Li1 O2 Sb1 (P4mm)
functional: MACE-MPA-0 (machine-learned potential)
remark: doubtful: it includes the strain energy of another functional's geometry
formation energy: -1.67 eV per atom

Cd1 F16 Hg1 Mg6 (C2/m)
functional: DFT-PBEsol
formation energy: -3.09 eV per atom

tantalum disulfide (R$\bar{3}$m), two-dimensional structure, 1-layer-thick film
functional: PBE+D3(BJ)
formation energy: -1.05 eV per atom

Co3 Pb1 Sn2 Th3 (Amm2)
functional: AM05
remark: doubtful: it includes the strain energy of another functional's geometry
formation energy: -0.48 eV per atom

Co2GeSi (P21)
functional: SevenNet-l3i5 (machine-learned potential)
formation energy: -0.42 eV per atom

C2 Sb1 V1 (R3m)
functional: DFT-PBE
remark: doubtful: it includes the strain energy of another functional's geometry
formation energy: 0.73 eV per atom

Cu12 Ge1 Si1 Sn2 (Fmm2)
functional: rSCAN
remark: doubtful: it includes the strain energy of another functional's geometry
formation energy: 0.03 eV per atom

Ag3 Al6 Nb4 Si3 (Pmm2)
functional: PET-OMat-S (machine-learned potential)
formation energy: -0.22 eV per atom

tantalum nitride (P6$_3$/mmc)
functional: DFT-PBE
formation energy: -0.92 eV per atom
observed: TaN (hexagonal): formation enthalpy = -251 kJ/mol (298 K)

LaY7O8H8 (P4mm)
functional: r2SCAN+rVV10
remark: doubtful: it includes the strain energy of another functional's geometry
formation energy: -2.55 eV per atom

Cd1 O6 Sn2 Zn1 (R3)
functional: MACE-MPA-0 (machine-learned potential)
formation energy: -1.62 eV per atom

S6 Sn2 V1 (C2/m)
functional: DFT (LDA)
remark: doubtful: it includes the strain energy of another functional's geometry
formation energy: -0.59 eV per atom

TiSiO4 (Cmmm)
functional: DFT-PBE
formation energy: -2.76 eV per atom

In3Al2As2Sb3 (R3m)
functional: revPBE+D3(BJ)
remark: doubtful: it includes the strain energy of another functional's geometry
formation energy: -0.05 eV per atom

Pb2SSe (P4mm)
functional: DFT (LDA)
remark: doubtful: it includes the strain energy of another functional's geometry
formation energy: -0.52 eV per atom

Nb1 Ta1 W2 (P2/m)
functional: MACE-MPA-0 (machine-learned potential)
formation energy: -0.06 eV per atom